Relaxed structures from a DFT study of interstitial H near the interface of orthorhombic Hf0.5Zr0.5O2(100) on amorphous Al2O3

They can include metastable forms and reference structures, such as a clean host or a free molecule. Learned potentials proposed many of the starting structures, and made any amorphous part.

A periodic cell (Al54HHf25O181Zr25, charge +1), relaxed in r2SCAN:
286
Lattice="11.3069 0 0 0.0483 11.343 0 0 0 24.4208" pbc="T T T"
O 6.234 1.541 0.119
O 5.935 7.304 0.129
O 3.479 8.235 0.108
O 4.553 10.744 0.082
O 1.43 3.474 0.157
O 4.719 4.537 0.163
O 8.61 6.087 0.165
O 8.046 8.857 0.288
O 8.975 2.104 0.423
O 10.32 10.2 0.385
O 11.104 6.487 0.509
O 1.926 11.02 0.538
Zr 4.162 6.458 1.042
Zr 6.453 11.111 1.046
Zr 1.942 1.73 1.146
Zr 8.857 4.221 1.143
Zr 11.131 8.355 1.244
Hf 1.088 5.113 1.42
Hf 5.574 3.046 1.466
Hf 7.581 7.199 1.52
Hf 3.311 9.761 1.496
Hf 9.974 0.651 1.562
O 3.831 1.828 1.793
O 8.254 10.982 1.946
O 10.659 4.031 2.039
O 5.972 6.018 2.128
O 1.57 8.619 2.069
O 0.488 1.148 2.521
O 7.342 3.392 2.524
O 2.846 5.667 2.507
O 9.52 7.917 2.476
O 5.14 10.24 2.497
O 6.098 1.219 2.708
O 3.924 8.011 2.711
O 1.659 3.43 2.766
O 8.385 5.678 2.792
O 10.611 10.296 2.875
O 0.419 6.39 3.105
O 7.121 8.538 3.084
O 9.438 1.793 3.207
O 4.898 3.896 3.219
O 2.694 10.922 3.167
Zr 8.858 9.663 3.733
Zr 4.374 0.664 3.766
Zr 11.182 2.915 3.795
Zr 2.151 7.443 3.794
Zr 6.602 5.126 3.868
Hf 7.607 1.836 4.086
Hf 3.098 4.102 4.117
Hf 9.908 6.384 4.083
Hf 5.367 8.671 4.111
Hf 0.846 10.906 4.126
O 3.181 2.035 4.626
O 5.456 6.618 4.649
O 7.735 11.115 4.613
O 10.024 4.343 4.653
O 0.968 8.86 4.651
O 0.166 1.294 5.143
O 2.44 5.839 5.124
O 9.231 8.105 5.112
O 4.713 10.404 5.141
O 6.971 3.528 5.167
O 5.828 1.31 5.376
O 1.338 3.568 5.406
O 8.117 5.838 5.379
O 3.589 8.139 5.374
O 10.387 10.375 5.437
O 8.861 2.015 5.83
O 4.381 4.301 5.828
O 11.146 6.569 5.815
O 6.645 8.848 5.805
O 2.106 11.089 5.857
Zr 1.963 1.801 6.432
Zr 8.766 4.09 6.422
Zr 4.246 6.372 6.416
Zr 11.029 8.634 6.424
Zr 6.526 10.909 6.414
Hf 10.003 0.615 6.742
Hf 0.979 5.151 6.738
Hf 7.792 7.42 6.728
Hf 5.513 2.878 6.755
Hf 3.281 9.7 6.762
O 6.101 6.249 7.236
O 3.805 1.714 7.3
O 10.603 3.977 7.3
O 1.563 8.575 7.296
O 8.338 10.814 7.31
O 2.755 5.661 7.709
O 0.476 1.107 7.754
O 7.278 3.409 7.761
O 9.547 7.946 7.778
O 5.072 10.2 7.813
O 6.164 1.152 8.044
O 8.471 5.669 7.995
O 3.924 7.954 8.005
O 10.669 10.2 8.039
O 1.63 3.39 8.064
O 9.414 1.761 8.493
O 4.91 3.972 8.493
O 0.393 6.281 8.461
O 7.177 8.501 8.459
O 2.704 10.798 8.514
Zr 6.64 5.157 9.026
Zr 2.143 7.377 9.026
Zr 4.407 0.578 9.071
Zr 11.124 2.861 9.074
Zr 8.86 9.708 9.099
Hf 0.841 10.812 9.316
Hf 7.621 1.845 9.434
Hf 3.117 3.994 9.387
Hf 9.902 6.383 9.373
Hf 5.402 8.572 9.423
O 5.381 6.529 9.83
O 3.193 1.955 9.949
O 0.937 8.798 9.918
O 10.073 4.356 10.009
O 7.71 11.164 9.974
O 2.457 5.72 10.25
O 0.194 1.182 10.323
O 7.022 3.58 10.36
O 9.306 8.104 10.425
O 4.745 10.325 10.526
O 8.07 5.88 10.559
O 10.307 10.43 10.638
O 5.741 1.346 10.735
O 1.311 3.471 10.745
O 3.532 8.053 10.676
O 6.791 8.886 11.017
O 8.885 2.006 11.181
O 4.365 4.217 11.232
O 11.127 6.593 11.195
O 2.108 10.901 11.206
Zr 1.874 1.541 11.559
Zr 8.618 4.152 11.68
Zr 4.1 6.262 11.658
Zr 11.064 8.747 11.658
Zr 6.518 10.858 11.725
Hf 0.789 5.033 11.924
Hf 7.879 7.41 11.976
Hf 3.396 9.528 12.131
Hf 10.005 0.603 12.192
Hf 5.326 2.727 12.245
O 5.905 6.828 12.353
O 10.44 4.097 12.682
O 8.441 10.673 12.71
O 3.417 1.968 12.785
O 2.349 5.91 12.753
O 1.507 8.524 12.797
O 0.38 1.626 12.961
O 7.088 3.382 13.001
O 8.315 5.699 13.123
O 9.667 8.074 13.126
O 11.112 10.344 13.119
O 6.098 0.913 13.242
O 5.203 9.782 13.2
O 3.809 7.694 13.453
O 7.378 8.254 13.84
O 9.405 1.949 13.936
O 1.344 3.873 13.931
Al 5.622 7.795 13.908
O 2.864 10.437 13.914
Al 10.949 2.957 13.982
O 4.394 3.814 14.141
Al 2.094 7.153 14.063
Al 8.658 9.504 14.085
Al 2.876 2.91 14.2
Al 1.193 9.91 14.197
Al 7.894 2.703 14.4
O 0.289 6.355 14.47
Al 10.158 7.343 14.734
Al 7.666 5.705 14.762
O 5.919 6.072 14.811
Al 6.369 0.324 14.874
Al 4.19 9.932 15.037
Al 4.45 5.18 15.215
O 1.553 8.419 15.295
O 7.756 10.546 15.26
Al 0.931 4.955 15.43
O 2.733 5.823 15.387
O 10.004 9.042 15.395
O 6.952 1.81 15.543
O 8.074 4.115 15.464
O 5.246 8.508 15.511
O 2.327 2.108 15.56
O 10.783 3.844 15.623
O 0.757 10.974 15.628
O 8.898 6.591 15.733
O 5.041 11.297 15.843
Al 1.631 0.902 16.503
O 3.198 9.926 16.549
Al 10.98 9.971 16.566
Al 9.353 3.93 16.712
Al 8.183 10.27 16.95
O 4.413 4.879 16.971
Al 6.08 8.119 17.024
Al 2.152 8.641 16.963
Al 7.29 1.939 17.244
O 9.033 2.279 17.344
O 1.119 5.255 17.25
O 7.819 8.598 17.325
O 6.627 6.424 17.441
O 9.777 10.884 17.422
Al 2.887 5.679 17.491
Al 4.307 10.961 17.524
Al 8.527 6.851 17.61
O 0.428 1.401 17.724
O 7.228 0.227 17.754
O 2.785 0.663 17.848
O 3.034 7.402 17.804
O 0.65 9.17 17.809
Al 5.914 4.824 17.907
O 6.401 3.162 18.011
O 8.958 5.065 18.01
O 5.291 9.356 17.968
Al 10.087 1.137 18.284
O 10.245 7.163 18.261
Al 0.153 5.876 18.616
O 5.013 0.141 19.102
Al 1.618 1.172 19.129
O 3.057 5.398 19.32
Al 11.218 8.357 19.288
Al 6.921 0.018 19.482
O 1.12 7.052 19.515
O 1.648 2.925 19.7
O 5.778 4.899 19.665
Al 4.958 9.264 19.676
O 10.2 2.179 19.772
O 7.864 6.746 19.835
Al 2.968 7.298 19.776
O 8.853 0.189 19.926
O 10.793 4.809 19.853
O 3.153 9.255 19.885
O 0.487 11.254 19.896
Al 8.973 5.168 20.02
O 4.912 7.501 19.952
Al 3.049 3.912 20.226
O 9.68 8.91 20.173
O 6.846 1.567 20.283
O 4.415 2.804 20.272
Al 6.259 3.281 20.323
O 8.078 3.703 20.33
Al 0.073 3.261 20.414
Al 6.176 6.399 20.37
O 6.489 9.941 20.408
O 2.692 0.627 20.493
Al 4.387 1.057 20.457
Al 8.612 1.981 20.602
Al 1.963 10.345 20.692
Al 10.285 10.582 20.659
O 0.679 9.06 20.929
Al 8.738 7.708 21.247
O 9.199 6.004 21.685
O 2.817 7.281 21.813
O 2.521 4.35 21.93
O 4.963 0.27 21.964
O 0.26 2.786 22.113
O 5.848 5.993 22.145
Al 6.229 10.216 22.141
O 6.223 3.212 22.2
O 7.323 8.309 22.157
Al 0.183 8.131 22.343
O 8.809 2.007 22.362
O 4.916 8.965 22.418
O 10.401 10.766 22.417
O 0.349 6.367 22.451
O 2.523 10.323 22.459
Al 2.036 5.935 22.648
O 9.766 8.248 22.771
Al 1.826 3.023 22.915
Al 5.923 7.594 22.863
Al 3.19 8.691 22.852
Al 3.648 0.188 23.162
Al 5.9 4.575 23.239
Al 10.022 5.918 23.323
O 7.491 10.786 23.273
O 2.814 1.692 23.426
Al 7.388 2.34 23.406
Al 10.243 2.438 23.388
Al 9.11 9.868 23.465
O 0.873 8.9 23.747
O 10.042 4.176 23.783
Al 0.497 10.739 23.776
H 7.676 8.44 23.903
O 11.287 1.174 24.259
O 7.115 3.891 24.372
O 2.413 5.883 24.365

A periodic cell (Al54HHf25O181Zr25, charge +1), relaxed in r2SCAN:
286
Lattice="11.3069 0 0 0.0483 11.343 0 0 0 24.4208" pbc="T T T"
O 6.262 1.492 0.134
O 8.579 6.107 0.139
O 5.944 7.374 0.122
O 3.446 8.226 0.083
O 4.536 10.743 0.072
O 1.364 3.478 0.157
O 4.644 4.474 0.231
O 8.953 2.125 0.442
O 7.867 9.014 0.389
O 10.206 10.194 0.388
O 11.068 6.487 0.512
O 1.908 11.021 0.494
Zr 4.134 6.449 1.035
Zr 1.911 1.741 1.143
Zr 8.825 4.228 1.138
Zr 6.431 11.084 1.108
Zr 11.115 8.348 1.26
Hf 1.055 5.124 1.412
Hf 5.555 3.011 1.485
Hf 7.564 7.201 1.516
Hf 3.286 9.755 1.479
Hf 9.942 0.659 1.579
O 3.799 1.807 1.791
O 10.626 4.044 2.044
O 8.223 11.047 2.02
O 5.958 6.027 2.106
O 1.563 8.625 2.066
O 0.469 1.146 2.518
O 7.326 3.379 2.537
O 2.821 5.677 2.495
O 9.473 7.928 2.453
O 5.108 10.231 2.502
O 6.056 1.208 2.735
O 3.911 8.005 2.695
O 1.638 3.437 2.759
O 8.365 5.677 2.783
O 10.597 10.288 2.869
O 0.391 6.42 3.093
O 7.101 8.536 3.103
O 9.431 1.804 3.226
O 4.881 3.899 3.217
O 2.667 10.911 3.155
Zr 8.841 9.663 3.743
Zr 4.335 0.649 3.786
Zr 11.166 2.918 3.798
Zr 2.14 7.447 3.791
Zr 6.585 5.118 3.86
Hf 7.592 1.825 4.096
Hf 3.079 4.102 4.115
Hf 9.887 6.378 4.083
Hf 5.349 8.656 4.118
Hf 0.827 10.904 4.128
O 3.158 2.037 4.621
O 5.431 6.604 4.639
O 0.953 8.859 4.65
O 7.72 11.107 4.636
O 10.012 4.349 4.656
O 0.151 1.292 5.144
O 2.42 5.837 5.115
O 9.218 8.1 5.108
O 4.696 10.394 5.145
O 6.951 3.525 5.167
O 5.81 1.302 5.387
O 1.323 3.566 5.404
O 8.097 5.835 5.372
O 3.571 8.132 5.371
O 10.37 10.371 5.435
O 8.843 2.012 5.835
O 4.358 4.292 5.828
O 11.13 6.565 5.81
O 6.623 8.836 5.811
O 2.099 11.088 5.849
Zr 1.946 1.8 6.437
Zr 8.749 4.088 6.425
Zr 4.231 6.364 6.417
Zr 11.016 8.629 6.426
Zr 6.512 10.903 6.425
Hf 9.987 0.612 6.746
Hf 0.962 5.148 6.738
Hf 7.778 7.413 6.731
Hf 5.497 2.874 6.759
Hf 3.267 9.695 6.766
O 6.088 6.24 7.231
O 3.791 1.709 7.298
O 10.589 3.971 7.296
O 1.55 8.572 7.294
O 8.325 10.809 7.316
O 2.741 5.657 7.705
O 0.463 1.101 7.752
O 7.267 3.404 7.764
O 9.536 7.94 7.777
O 5.059 10.192 7.817
O 6.151 1.147 8.05
O 8.46 5.665 7.992
O 3.913 7.948 8.003
O 10.658 10.195 8.038
O 1.616 3.386 8.062
O 9.403 1.755 8.492
O 4.898 3.97 8.492
O 0.382 6.278 8.457
O 7.168 8.494 8.458
O 2.692 10.794 8.511
Zr 6.632 5.151 9.029
Zr 2.134 7.373 9.027
Zr 4.397 0.57 9.077
Zr 11.112 2.855 9.076
Zr 8.85 9.701 9.106
Hf 0.83 10.805 9.318
Hf 7.613 1.839 9.441
Hf 3.106 3.989 9.386
Hf 9.893 6.378 9.374
Hf 5.394 8.569 9.426
O 5.372 6.524 9.825
O 3.186 1.952 9.943
O 0.932 8.793 9.917
O 10.06 4.351 10
O 7.707 11.161 9.978
O 2.447 5.715 10.248
O 0.19 1.178 10.32
O 7.008 3.575 10.366
O 9.304 8.098 10.428
O 4.741 10.32 10.525
O 8.063 5.877 10.556
O 10.304 10.422 10.638
O 5.735 1.336 10.741
O 1.305 3.466 10.741
O 3.528 8.05 10.674
O 6.791 8.883 11.012
O 8.882 2.002 11.178
O 4.359 4.214 11.23
O 11.123 6.585 11.193
O 2.105 10.898 11.201
Zr 1.872 1.536 11.558
Zr 8.615 4.153 11.682
Zr 4.104 6.261 11.655
Zr 11.062 8.739 11.665
Zr 6.515 10.852 11.736
Hf 0.798 5.032 11.923
Hf 7.883 7.409 11.981
Hf 3.395 9.527 12.132
Hf 9.998 0.594 12.192
Hf 5.333 2.73 12.24
O 5.908 6.827 12.345
O 10.444 4.091 12.671
O 2.358 5.914 12.748
O 8.445 10.658 12.711
O 3.427 1.953 12.773
O 1.511 8.519 12.796
O 0.379 1.61 12.957
O 7.092 3.384 12.994
O 8.316 5.699 13.119
O 9.676 8.064 13.137
O 11.115 10.339 13.118
O 5.2 9.799 13.194
O 6.134 0.92 13.252
O 3.818 7.699 13.451
O 7.378 8.259 13.835
O 9.401 1.939 13.926
O 1.364 3.861 13.896
Al 5.63 7.772 13.914
O 2.865 10.434 13.914
Al 10.954 2.945 13.961
O 4.417 3.795 14.135
Al 2.109 7.146 14.064
Al 8.667 9.497 14.097
Al 2.893 2.902 14.184
Al 1.196 9.902 14.199
Al 7.886 2.689 14.393
O 0.309 6.342 14.472
Al 7.684 5.707 14.773
O 5.931 6.062 14.792
Al 10.176 7.335 14.753
Al 6.385 0.331 14.889
Al 4.206 9.929 15.028
Al 4.484 5.153 15.223
O 1.565 8.41 15.293
O 7.774 10.554 15.271
O 8.097 4.106 15.437
Al 0.963 4.932 15.412
O 2.765 5.801 15.374
O 10.024 9.041 15.398
O 5.266 8.508 15.507
O 6.939 1.828 15.563
O 2.339 2.116 15.552
O 10.818 3.815 15.593
O 0.766 10.97 15.629
O 8.91 6.589 15.737
O 5.048 11.297 15.838
Al 1.645 0.903 16.487
O 3.221 9.912 16.543
Al 10.998 9.961 16.575
Al 9.387 3.907 16.661
O 4.449 4.864 16.98
Al 6.109 8.119 17.019
Al 2.177 8.628 16.956
Al 8.194 10.275 16.967
O 1.159 5.212 17.228
Al 7.284 1.963 17.267
O 9.04 2.27 17.31
O 7.84 8.603 17.34
O 6.641 6.418 17.398
O 9.796 10.881 17.435
Al 2.916 5.658 17.475
Al 4.318 10.96 17.52
O 0.445 1.416 17.707
Al 8.541 6.826 17.679
O 7.247 0.242 17.767
O 2.784 0.648 17.835
O 3.056 7.381 17.786
O 0.688 9.171 17.809
Al 5.927 4.865 17.972
O 9.036 5.011 17.965
O 5.322 9.368 17.968
O 6.415 3.186 18.071
Al 10.105 1.153 18.233
O 10.318 7.141 18.199
Al 0.188 5.842 18.582
O 5.016 0.187 19.078
Al 1.616 1.143 19.117
O 3.09 5.372 19.302
Al 11.263 8.32 19.261
Al 6.899 0.011 19.489
O 1.155 7.012 19.502
O 8.026 6.667 19.611
O 1.653 2.889 19.713
O 5.907 4.97 19.739
Al 4.962 9.208 19.662
O 10.195 2.105 19.771
O 10.837 4.754 19.807
Al 3.005 7.256 19.763
Al 9.017 5.078 19.928
O 4.931 7.459 19.918
O 3.167 9.229 19.882
O 0.485 11.22 19.879
O 8.8 0.128 19.983
O 9.711 8.868 20.119
Al 3.032 3.913 20.234
O 6.819 1.549 20.315
O 4.418 2.841 20.27
Al 6.286 3.295 20.322
O 8.123 3.636 20.324
Al 4.363 1.092 20.429
Al 0.065 3.208 20.4
O 6.422 9.959 20.449
O 2.683 0.601 20.477
Al 6.304 6.502 20.473
Al 8.601 1.91 20.622
Al 10.273 10.549 20.633
Al 1.961 10.312 20.681
O 0.678 9.028 20.928
Al 8.778 7.603 21.093
O 9.234 5.926 21.603
O 7.132 7.729 21.675
O 2.832 7.271 21.796
O 2.459 4.362 21.924
O 4.856 0.355 21.99
O 0.216 2.771 22.112
Al 6.063 10.363 22.123
O 6.224 3.179 22.213
O 5.544 5.888 22.233
Al 0.081 8.171 22.344
O 8.787 1.96 22.389
O 4.974 8.959 22.44
O 2.525 10.27 22.446
O 10.387 10.712 22.403
O 0.308 6.416 22.459
Al 2.001 5.964 22.634
O 9.602 8.233 22.705
Al 5.884 7.491 22.83
Al 3.244 8.671 22.81
Al 1.772 3.045 22.915
O 7.454 10.666 23.124
Al 3.547 0.188 23.198
Al 5.771 4.496 23.261
Al 9.973 5.898 23.279
O 2.75 1.71 23.433
Al 7.376 2.352 23.422
Al 10.212 2.432 23.395
Al 9.041 9.838 23.436
O 9.996 4.173 23.774
O 0.74 8.908 23.776
Al 0.406 10.735 23.792
H 7.121 8.782 24.241
O 11.236 1.159 24.267
O 7.048 3.887 24.399
O 2.381 5.881 24.354

A periodic cell (Al54HHf25O181Zr25, net moment 1 μB), relaxed in r2SCAN:
286
Lattice="11.3069 0 0 0.0483 11.343 0 0 0 24.4208" pbc="T T T"
O 7.048 3.901 0.017
O 6.167 1.567 0.101
O 8.551 6.066 0.136
O 3.426 8.213 0.096
O 4.41 10.782 0.111
O 1.366 3.438 0.187
O 4.639 4.482 0.193
O 5.827 7.221 0.225
H 7.183 9.256 0.272
O 8.888 2.127 0.445
O 10.095 10.147 0.357
O 11.044 6.472 0.497
O 1.784 10.99 0.529
Zr 4.1 6.428 1.038
Zr 8.799 4.224 1.149
Zr 6.233 11.157 1.133
Zr 1.868 1.678 1.168
Zr 11.059 8.339 1.242
Hf 1.021 5.092 1.422
Hf 5.518 3.044 1.486
Hf 7.49 7.164 1.503
Hf 3.197 9.732 1.476
Hf 9.829 0.624 1.564
O 3.759 1.813 1.808
O 8.14 10.953 1.974
O 10.597 4.028 2.062
O 1.501 8.599 2.083
O 5.924 5.946 2.157
O 9.393 7.933 2.404
O 0.373 1.141 2.52
O 2.756 5.645 2.529
O 7.289 3.38 2.57
O 4.963 10.247 2.567
O 3.849 7.979 2.715
O 6.001 1.241 2.814
O 1.588 3.406 2.789
O 8.329 5.673 2.79
O 10.537 10.266 2.856
O 0.329 6.41 3.094
O 7.02 8.52 3.066
O 2.573 10.957 3.146
O 9.356 1.767 3.229
O 4.828 3.884 3.254
Zr 8.751 9.658 3.686
Zr 4.274 0.649 3.808
Zr 11.11 2.895 3.798
Zr 2.084 7.427 3.796
Zr 6.544 5.105 3.889
Hf 7.534 1.831 4.122
Hf 3.028 4.097 4.126
Hf 9.837 6.372 4.081
Hf 5.278 8.662 4.116
Hf 0.754 10.903 4.121
O 7.667 11.1 4.642
O 3.104 2.038 4.654
O 9.956 4.338 4.663
O 5.389 6.607 4.66
O 0.908 8.857 4.654
O 2.375 5.832 5.142
O 9.173 8.098 5.088
O 0.106 1.288 5.159
O 6.907 3.518 5.212
O 4.642 10.393 5.178
O 5.764 1.293 5.433
O 1.266 3.563 5.422
O 8.06 5.83 5.387
O 3.522 8.13 5.381
O 10.328 10.371 5.445
O 11.087 6.558 5.817
O 6.583 8.834 5.805
O 8.811 2.011 5.859
O 4.317 4.292 5.855
O 2.052 11.085 5.857
Zr 1.911 1.798 6.443
Zr 8.721 4.085 6.437
Zr 4.201 6.364 6.422
Zr 10.978 8.63 6.413
Zr 6.479 10.895 6.43
Hf 0.932 5.15 6.744
Hf 7.744 7.418 6.723
Hf 9.956 0.607 6.752
Hf 5.464 2.875 6.781
Hf 3.226 9.699 6.769
O 6.059 6.242 7.247
O 3.754 1.712 7.32
O 10.557 3.975 7.315
O 1.513 8.567 7.3
O 8.294 10.809 7.328
O 2.713 5.654 7.726
O 0.43 1.101 7.77
O 7.243 3.403 7.797
O 9.503 7.942 7.774
O 5.029 10.19 7.832
O 8.432 5.669 8.001
O 3.885 7.949 8.011
O 10.63 10.193 8.048
O 6.122 1.149 8.075
O 1.586 3.387 8.075
O 9.379 1.755 8.511
O 4.876 3.976 8.515
O 0.358 6.283 8.468
O 7.143 8.502 8.458
O 2.664 10.796 8.521
Zr 6.611 5.155 9.04
Zr 2.111 7.378 9.031
Zr 4.372 0.572 9.085
Zr 11.085 2.856 9.086
Zr 8.824 9.704 9.109
Hf 0.801 10.815 9.323
Hf 3.076 4.001 9.389
Hf 9.869 6.384 9.372
Hf 5.371 8.579 9.427
Hf 7.587 1.85 9.454
O 5.355 6.533 9.835
O 0.923 8.803 9.927
O 3.173 1.965 9.953
O 10.036 4.358 10.005
O 7.7 11.171 9.99
O 0.174 1.184 10.343
O 2.425 5.724 10.265
O 6.977 3.581 10.401
O 9.297 8.103 10.433
O 4.734 10.324 10.536
O 8.046 5.884 10.564
O 10.296 10.425 10.645
O 1.291 3.473 10.749
O 3.516 8.059 10.682
O 5.721 1.335 10.755
O 6.786 8.889 11.011
O 8.873 2.015 11.19
O 4.343 4.227 11.245
O 11.113 6.592 11.201
O 2.103 10.91 11.209
Zr 1.876 1.546 11.566
Zr 8.616 4.167 11.691
Zr 4.105 6.273 11.659
Zr 11.063 8.746 11.672
Zr 6.516 10.86 11.747
Hf 0.807 5.05 11.927
Hf 7.885 7.421 11.985
Hf 3.396 9.541 12.136
Hf 10.003 0.605 12.191
Hf 5.349 2.751 12.236
O 5.913 6.831 12.353
O 10.451 4.102 12.674
O 8.454 10.662 12.71
O 3.441 1.958 12.776
O 2.364 5.933 12.755
O 1.514 8.53 12.806
O 0.387 1.613 12.968
O 7.099 3.408 13.01
O 8.328 5.715 13.124
O 9.687 8.072 13.149
O 11.121 10.35 13.124
O 5.203 9.822 13.198
O 6.17 0.939 13.26
O 3.832 7.714 13.461
O 7.386 8.278 13.832
O 9.412 1.949 13.928
O 1.387 3.867 13.884
Al 5.645 7.768 13.925
O 2.876 10.446 13.918
Al 10.969 2.953 13.957
O 4.44 3.794 14.147
Al 2.128 7.157 14.075
Al 8.69 9.506 14.099
Al 2.913 2.906 14.188
Al 1.207 9.914 14.205
Al 7.901 2.704 14.396
O 0.335 6.347 14.485
Al 7.71 5.717 14.784
O 5.955 6.066 14.799
Al 10.206 7.347 14.764
Al 6.419 0.353 14.899
Al 4.237 9.944 15.017
Al 4.516 5.149 15.24
O 1.593 8.419 15.303
O 7.809 10.572 15.274
O 8.139 4.118 15.437
Al 1.003 4.93 15.412
O 2.796 5.798 15.373
O 10.063 9.054 15.401
O 5.301 8.521 15.509
O 6.954 1.857 15.575
O 2.351 2.141 15.567
O 10.857 3.812 15.589
O 0.793 10.986 15.634
O 8.934 6.608 15.736
O 5.073 11.316 15.828
Al 1.659 0.923 16.503
O 3.267 9.915 16.539
Al 11.04 9.966 16.587
Al 9.433 3.909 16.655
O 4.49 4.879 16.999
Al 6.157 8.136 17.018
Al 2.232 8.629 16.959
Al 8.235 10.296 16.97
O 1.204 5.197 17.229
Al 7.309 2.006 17.276
O 9.072 2.284 17.316
O 7.884 8.622 17.337
O 6.686 6.437 17.4
O 9.838 10.892 17.436
Al 2.951 5.653 17.491
Al 4.35 10.98 17.514
O 0.47 1.419 17.735
Al 8.597 6.838 17.689
O 7.292 0.276 17.752
O 2.801 0.642 17.839
O 3.113 7.377 17.782
O 0.755 9.193 17.81
O 9.126 5.023 17.949
Al 5.954 4.916 18.027
O 5.375 9.398 17.962
O 6.456 3.238 18.084
Al 10.123 1.162 18.249
O 10.392 7.162 18.166
Al 0.221 5.839 18.57
O 5.064 0.276 19.023
Al 1.655 1.123 19.145
O 3.142 5.36 19.314
Al 0.043 8.329 19.252
Al 6.912 0.055 19.464
O 1.218 6.997 19.485
O 8.127 6.66 19.581
Al 5.025 9.186 19.648
O 1.696 2.87 19.744
O 10.239 2.103 19.793
O 10.89 4.752 19.804
O 5.963 5.022 19.799
Al 3.073 7.242 19.776
Al 9.067 5.071 19.921
O 4.997 7.456 19.922
O 3.238 9.216 19.86
O 0.551 11.204 19.905
O 8.835 0.152 19.951
O 9.798 8.9 20.051
O 6.843 1.57 20.335
O 4.465 2.857 20.28
O 8.168 3.633 20.294
Al 3.068 3.904 20.255
Al 4.43 1.107 20.427
Al 0.104 3.209 20.418
Al 6.329 3.334 20.355
O 6.422 10.019 20.425
O 2.753 0.578 20.494
Al 8.631 1.921 20.631
Al 6.372 6.557 20.589
Al 10.311 10.567 20.607
Al 2.044 10.273 20.705
O 0.776 8.989 20.924
Al 8.909 7.597 21.022
O 9.279 5.9 21.594
O 7.289 7.875 21.568
O 2.947 7.234 21.805
O 2.51 4.339 21.95
O 4.92 0.371 21.998
O 0.229 2.784 22.133
Al 6.167 10.401 22.124
O 6.262 3.262 22.22
O 5.889 6.049 22.334
Al 0.202 8.144 22.347
O 8.788 1.997 22.39
O 2.686 10.157 22.423
O 10.406 10.698 22.37
O 0.384 6.386 22.453
Al 2.069 5.951 22.645
O 9.734 8.187 22.608
O 5.225 8.956 22.587
Al 3.506 8.608 22.807
Al 1.785 3.033 22.941
Al 3.566 0.175 23.139
Al 6.413 7.66 23.066
O 7.555 10.761 23.099
Al 5.853 4.592 23.285
Al 10.005 5.899 23.28
Al 9.036 9.756 23.328
O 2.696 1.645 23.428
Al 7.362 2.36 23.438
Al 10.201 2.441 23.403
O 10.016 4.173 23.803
O 0.707 8.924 23.81
Al 0.309 10.725 23.822
O 7.819 8.561 24.237
O 11.155 1.141 24.279
O 2.361 5.852 24.377
